1. K3LuF6(1 1 0) (Ia-3, cubic): r2SCAN+rVV10 surface energy 0.5 J/m²
2. YWSbO6(0 2 1) (P212121, orthorhombic): r²SCAN (remark: perhaps lowered by a distortion) surface energy 0.5 J/m²
3. LaYCdSe4(1 2 1) (Imma, orthorhombic): r2SCAN+rVV10 surface energy 0.6 J/m²
4. Pd8InB(11-20) (P-31m, trigonal): r²SCAN surface energy 1.6 J/m²
5. LiSr4BiTe3(0 0 1) (Pmmn, orthorhombic): r²SCAN surface energy 0.4 J/m²
6. TiNbC2(10-14) (R-3m, rhombohedral): r²SCAN surface energy 1.6 J/m²
7. Nd3As3Se2(1 0 0) (C2/m, monoclinic): r2SCAN+rVV10 surface energy 0.6 J/m²
8. Sr5Bi3(11-22) (P63/mcm, hexagonal): r2SCAN+rVV10 surface energy 0.7 J/m²
9. Lu2ZrWRu4(0001) (R-3m, rhombohedral): r²SCAN surface energy 2.3 J/m²
10. Hf4Ni3Pd9 (P-6m2), (10-10) surface, no spin: r²SCAN surface energy 2.0 J/m²
11. Cs3ZnF5(1 1 0) (I4/mcm, tetragonal): r²SCAN surface energy 0.3 J/m²
12. AcRhSi3(3 1 0) (C2/m, monoclinic): r²SCAN surface energy 1.2 J/m²